DFT results

diamond (carbon), complex formed by substitutional sulfur and substitutional nitrogen, charge +2, spin 1/2, about C3v symmetry, nucleus: C with 4 C at 1.52 to 1.55 Å, 4.26 Å from the atom with the most spin, mean of 3 alike by PBEsol on HSE06 geometries => isotropic ¹³C hyperfine coupling constant 15.1 MHz, ¹³C anisotropic hyperfine parameter b (A∥ = a + 2b) 2.22 MHz, spin density integrated over the atom's Voronoi cell 0.020 electrons